When the reaction Ge-Se + H2 → Ge-H + H-Se of one molecule with one Ge-Se bond in GeSe in the amorphous state (at one 2.53 Å bond picked for a low transition state, with the attacked Ge bonded to 2 Se and 1 Ge, and the leaving Se to 2 Ge at an angle of 99° to the bond, before the molecule comes) is calculated with r²SCAN+rVV10 (remark: a learned potential made the glass), the Bader charge of the attacked Ge is 0.58 e and the Bader charge of the leaving Se is -0.62 e.